Simulation summary

Compound	Space group	Case	Theory	Bulk modulus B0 [GPa]
HfTaV2Ge2	P4mm	-	HSE06	190
tetragonal LiAg2SbSe4	P-42m	-	PET-OMat-S (machine-learned potential)	10
Zr4Ti4ZnAg3	I4mm	-	SevenNet-l3i5 (machine-learned potential)	106
cubic intermetallic Au2CuIn	Fm-3m	-	PET-MAD-S 1.6 (machine-learned potential)	117
trigonal magnesium cadmium beryllium telluride (MgCdBe2Te4)	P3m1	-	SevenNet-l3i5+D3(BJ) (machine-learned potential)	40
monoclinic Cs2Li4Ac2BiSb3	Cm	-	PET-MAD-S 1.6 (machine-learned potential)	21
CoPtNi6	P-6m2	-	PET-OMat-S (machine-learned potential)	203
tetragonal intermetallic VCo5Cu2	I4/mmm	-	SevenNet-0 (machine-learned potential)	168
orthorhombic intermetallic W2Co3PtNi2	Pmm2	lattice parameters set to Fe2Co3PtNi2 values	MACE-MPA-0 (machine-learned potential)	313
orthorhombic cesium magnesium cadmium phosphide (CsMg3CdP3)	Pmm2	-	MACE-MPA-0 (machine-learned potential)	28
MgZrAu	P-62m	on the lattice of MgZrPd	PBEsol	108
orthorhombic intermetallic Nb2V3Pt	Cmmm	-	SevenNet-l3i5 (machine-learned potential)	188
trigonal Ga4Al2As3P3	P3m1	-	PET-OMAD-S (machine-learned potential)	72
hexagonal magnesium vanadium nitride (MgVN2)	P63/mmc	-	PET-OMat-S (machine-learned potential)	217
trigonal cadmium tin sulfide (Cd2SnS3)	P-3m1	-	BEEF-vdW	62
L12 ScIr3	Pm-3m	-	PET-OMat-S (machine-learned potential)	219
monoclinic Au2ClF3	C2	-	rVV10	37
ZnAl2SnN4	Cm	-	PET-OMat-S (machine-learned potential)	159
Li2KAsI6	R-3	-	MACE-MPA-0 (machine-learned potential)	9
monoclinic hafnium vanadium carbide (HfV2C2)	C2/m	atomic ordering with C2/m symmetry	PET-OMAD-S (machine-learned potential)	203
trigonal palladium indium tin antimonide (Pd4In3Sn2Sb)	P3m1	-	SevenNet-l3i5 (machine-learned potential)	80
monoclinic intermetallic Ti2CuAl	P21/m	-	PET-MAD-S 1.6 (machine-learned potential)	109
tetragonal PbGeSi4N8	I-4	-	GFN1-xTB (tight binding)	161
rhombohedral Sc2SbTe	R-3m	-	MACE-MPA-0 (machine-learned potential)	60